With r²SCAN+D3(BJ), we obtain for monoclinic Sb₂PTe₃ (space group Cm) (-1% axial strain in the [001] direction) an atomic volume of 30 A^3/atom.